Simulation summary

bare, unpassivated (110) InP, surface In atom (bonded to 3 P, and to Si of the adsorbate; 0.2 Å below the adsorbate-free surface's top heavy atom) beside the adsorbed product of the step Si2Cl6 → SiCl3* + SiCl3* (SiCl3 = trichlorosilyl), coverage 0.68 per nm²
functional: PBEsol ΔSCF on r²SCAN+rVV10 geometries
remark: its lab check passed, but had no case like this; its calibration, in a metal, may not carry over; the product may have lower forms
EB(In 3d5/2) (adsorbate-free surface E_vac = 0, calibrated to one experimental line): 449.20 eV